First-principles data

When HfZr6Ti2 in P6/mmm is calculated with DFT-r2SCAN, the quadrupole coupling size (Zr) is 26.4 MHz, the highest NQR line (Zr) is 7.70 MHz, the field gradient Vzz (Ti) is -1.56 ×10²¹ V/m², the field gradient's asymmetry (Ti) is 0.00, the quadrupole coupling size (Ti) is 9.33 MHz and the highest NQR line (Ti) is 2.00 MHz.
We ran r2SCAN+rVV10 on IrIBr₆ in C2/m, monoclinic and found that its reflectance (450 nm) is 17 %, its reflectance (550 nm) is 16 %, its reflectance (633 nm) is 21 % and its reflectance (650 nm) is 21 %.
We ran DFT-r2SCAN on Mg₄NiCu₃ in P4/mmm, tetragonal and found that its resistivity times mean free path along worst axis is 10.1 ×10⁻¹⁶ Ω m².
When LaIr₂O₆ in P3̄1m, trigonal is calculated with DFT-r2SCAN, the shear modulus is 43.2 GPa, the Young's modulus is 118 GPa, the Poisson ratio is 0.37, the density is 8.38 g/cm³, the hydrostatic bulk modulus is 144 GPa and the universal anisotropy index is 0.77.
When NiPt₂ in Cmcm, orthorhombic is calculated with DFT-r2SCAN, the nearest neighbours (Ni–Pt) is 2.63 Å.
When Ca₃Cu₆Al₂ in Im3̄m, cubic is calculated with DFT-r2SCAN, the absorption of a small sphere in water (400 to 700 nm) is 28 μm²/μm³ and the absorption of a small sphere in water (700 to 1350 nm) is 5.0 μm²/μm³.
When YbCd2Sb2 in P-3m1 is calculated with r2SCAN+rVV10, the sunlight absorbed by an opaque piece is 59 %, the daylight through a 10 nm film is 30 %, the width of hyperbolic range is 0.00 eV and the mean interband ε2 from 800 to 2500 nm is 7.5.
When Ca₂SbAs₂ in P4/mbm, tetragonal is calculated with r2SCAN+rVV10, the reflectance (450 nm) is 51 %, the reflectance (550 nm) is 48 %, the reflectance (633 nm) is 42 % and the reflectance (650 nm) is 43 %.
When Ti₂Cr₃Co in R3̄m, rhombohedral is calculated with DFT-r2SCAN, the colour CIELAB (L*) is 82, the colour CIELAB (a*) is 0.00, the colour CIELAB (b*) is 2 and the colour CIELAB (C*) is 2.
We ran DFT-r2SCAN on Zr₆BSb₂ in P6̄2m, hexagonal and found that its mean interband ε2 from 800 to 2500 nm is 34.
When Rb₄EuBr₆ in R3̄c, rhombohedral is calculated with r2SCAN+rVV10, the field gradient Vzz (Eu) is -0.26 ×10²¹ V/m², the field gradient's asymmetry (Eu) is 0.00, the quadrupole coupling size (Eu) is 5.77 MHz, the highest NQR line (Eu) is 1.73 MHz, the field gradient Vzz (Br) is 2.49 ×10²¹ V/m² and the field gradient's asymmetry (Br) is 0.95.
When K2Sc2ZrS6 in C2/m is calculated with r2SCAN+rVV10, the bulk modulus is 45 GPa.
We ran DFT-r2SCAN on Ti₂PdPtSn₂ in Pm, monoclinic and found that its energy of formation is -0.78 eV per atom.
We ran DFT-r2SCAN on SrCm₂O₄ in Cmcm, orthorhombic and found that its volume is 16.1 Å³ per atom.
We ran DFT-r2SCAN on Ag₂Au₈Zn in C2/m, monoclinic and found that its permittivity at 633 nm (ε1) is -15 and its permittivity at 633 nm (ε2) is 3.0.
We ran DFT-r2SCAN on Hf₂Co₂Ni₅ in C2/m, monoclinic and found that its states at the Fermi level is 0.64 per eV per atom.
When Mg2AgZnGa in P21/m is calculated with DFT-r2SCAN, the elastic constant (C46) is -6.3 GPa.
We ran DFT-r2SCAN on Mg2ScTaO6 in R3 and found that its electrons per atom (filled shells, Sc 3d) is 1.2, its band centre from the valence band top (filled shells, Sc 3d) is -2.34 eV, its electrons per atom (filled shells, Ta 5d) is 2.3, its band centre from the valence band top (filled shells, Ta 5d) is -3.45 eV, its electrons per atom (filled shells, O 2p) is 5.1 and its band centre from the valence band top (filled shells, O 2p) is -1.83 eV.
When Y₃ScC₂Te₂ in P3m1, trigonal is calculated with DFT-r2SCAN, the permittivity at 633 nm (ε1) is 11 and the permittivity at 633 nm (ε2) is 9.4.
When La₃InSn₄ in Fmm2, orthorhombic is calculated with DFT-r2SCAN, the bulk modulus is 56 GPa.
When LaVSi₃ in P6₃/mmc, hexagonal is calculated with r2SCAN with spin–orbit coupling, the orbital moments (spins along c, V) is -0.011 μB and the orbital moments (spins along a, V) is -0.017 μB.
We ran r2SCAN+rVV10 on Rb2Pt3S4 in Fmmm and found that its electron mass (along a) is 0.52 m_e, its electron mass (along c) is 1.1 m_e and its electron mass (along b) is 2.5 m_e.
We ran DFT-r2SCAN on SrMg9Au2 in I41/amd and found that its colour CIELAB (L*) is 89, its colour CIELAB (a*) is 1, its colour CIELAB (b*) is 1 and its colour CIELAB (C*) is 2.
We ran DFT-r2SCAN on Ca₃Ni₆Cu₂Al in R3̄m, rhombohedral and found that its calculated band gap is 0.00 eV.